Computed values

crystal  case  theory  remark  ionisation energy I from bulk E_v at the surface with positive bound charge [eV]  bulk-referenced IP on the negative side of the polarization [eV]
vacuum-separated Hf0.5Zr0.5O2 (001) slab containing 6 cation planes and constructed from the non-centrosymmetric orthorhombic structure (space group Pca2_1)  polar axis: c, cation order: alternating Hf/Zr planes, cell: 1×2 (53 Å²), adsorbates per cell: 1 OH⁻ (positive face) and 1 H⁺ (negative face)  one-shot HSE06 on r2SCAN+rVV10 orbitals and geometries  this method missed its lab check; sensitive to the arrangement of H; the k-mesh can miss a band edge  8.82  7.78